{"compound": "AgCoTe₄", "space_group": "C2/m", "system": "(001) face, outermost layer a half layer of Ag, subsurface Te", "method": "r2SCAN+rVV10", "specific surface energy [J/m2]": 0.67}